Calculated properties

We ran LAK on r2SCAN geometries on an O atom (bonded to 1 In, 1 Ga and 1 Zn; 3.92 Å from the defect) at interstitial H (charge -1; as H on metal; nearest metals Ga at 1.6 Å, Zn at 1.8 Å, Ga at 2.9 Å, In at 3.0 Å and Ga at 3.2 Å) in InGaZnO$_{4}$ (amorphous) (remark: such values missed their lab check; a learned potential made the glass; usually not the lowest form at this charge) and found that its NQCC C_Q for ¹⁷O is 5.16 MHz.
When Al(CH$_{3}$CH(CH$_{2}$)CH$_{3}$)I* decomposition to AlI* and CH$_{3}$CH(CH$_{2}$)CH$_{3}$* on the Al termination of Al$_{3}$Ta(110) is calculated with RPBE//rev-vdW-DF2, the energy barrier for the surface reaction from the adsorbed initial state is 0.75 eV.